Crystal & Space group & Functional & Result \\
\hline
NiPd$_{3}$AgCuIn$_{2}$ & Pm & DFT (PBEsol) & density of states within about 0.4 eV of the Fermi energy 0.444 states/eV per atom; mixing energy relative to Ni$_{4}$AgCuIn$_{2}$ and Pd$_{4}$AgCuIn$_{2}$ in the Pm structure 12.21 meV atom⁻¹ \\
L10 AuCu & P4/mmm & AM05 & density of states within about 0.4 eV of the Fermi energy 0.299 states/eV per atom \\